TaN (Fm-3m), cleavage on the (111) plane, cut between atomic planes 1.27 Å apart, with Ta outermost on one side and N on the other | r2SCAN+rVV10 on r2SCAN geometries (remark: not checked against measurements; in r2SCAN the structure is unstable, or nearly so, even before it's strained; the slab has begun to turn into another phase) | rigid work of separation (both faces together, unrelaxed) 6.45 J/m²